[rVV10] trigonal WMo₃Se₇Te (space group P3m1), Bi-for-W substitution, sublattice concentration 1/4: substitution energy E_sub = 4.46 eV
[rVV10] tetragonal ThNAt (space group P4/nmm): B_0 = 39 GPa
[DFT (LDA)] triclinic NbS₂F₂ (space group P-1), neutral S self-interstitial, cell size N_atoms = 30: computed largest energy gap near the Fermi level = 1.268 eV, computed HOMO-LUMO energy gap ΔE_HL = 1.268 eV
[DFT (PBEsol)] VWCr2 (space group Fm-3m), (110) surface, 8.3 Å film: surface energy = 3.43 J m-2
[r2SCAN+SOC] monoclinic Ca₂Mg₃Au₂Ga (space group Cm), neutral Mg vacancy (next to 3 Au, 5 Ca and 4 Mg), 48-atom simulation cell, with respect to the elemental phases (remark: doubtful: it includes the strain energy of another functional's geometry): ΔE_f = 1.42 eV
[HSE12] orthorhombic TiMo₅PtAl (space group Pmm2), neutral Pt vacancy, cell size N_atoms = 32 (remark: doubtful: the average over energy may be far from the value at the Fermi level itself, and can even change the other way): DOS within ~0.4 eV of E_F = 0.630 states/eV per atom
[DFT (r2SCAN)] K2NiF4-type K₂CoF₄(001) slab, 6.5 Å thick layer: surface energy = 0.23 J m-2
[WC] monoclinic PdZn₃ (space group C2/m), neutral N interstitial defect, cell size N_atoms = 32: DOS within ~0.4 eV of E_F = 0.265 states/eV per atom
[hybrid DFT (HSE06)] rhombohedral TbTlSe₂ (space group R-3m): largest local magnetic moment (spin contribution) = 6.006 Bohr magnetons
[DFT (PBEsol)] tetragonal MnCoGa₂ (space group P4/mmm), neutral Mn vacancy, cell size N_atoms = 32: average outward displacement of the defect's nearest neighbors = -0.018 Å, max. displacement of host atoms = 0.052 Å
[DFT (r2SCAN)] monoclinic CaLa₂Ru(100) slab (space group C2/m), 18.8 Å thick layer: DOS within ~0.2 eV of E_F = 0.744 states/eV per atom
[hybrid DFT (HSE06)] Ba2Zn2O2SeTe (space group P3m1), (11-20) surface, 4.2 Å film: computed minimum direct band gap = 3.439 eV